Computed values

compound, symmetry, system, method, remark, result, observed
ordered In0.5Ga0.5As, Cm, -, PET-OMat-S+D3(BJ) (machine-learned potential), -, energy relative to the Cm order with 56% unlike pairs 14.57 meV/atom, -
Be3ZnO4, I-42m, +0.5% biaxial strain in the (001) plane, DFT-PBEsol, -, volume 8.0 Å³/atom, -
ordered Cd0.5Zn0.5S0.5Se0.5, R3m, +0.5% biaxial strain in the (0001) plane, DFT-PBEsol, -, "energy relative to the unstrained cell 0.364 meV/atom; mean in-plane stress, positive in tension 0.499 GPa", -
O3-type NaFeO2, -, -, DFT-PBEsol, not the ground state, density of states within about 0.2 eV of the Fermi level 0.693 states/eV per atom; mean Fermi velocity 1.310 10⁵ m/s; spin polarisation near the Fermi level -0.33 %; largest spin moment on one atom 3.866 μB, "NaFeO2 (β, Pna21): ordered moment = 4.2 μB (for Fe, 290 K)"